[DFT-r2SCAN] MgCu2Au5 (P4/mmm, #123): magnetic moment = 0.00 μB per atom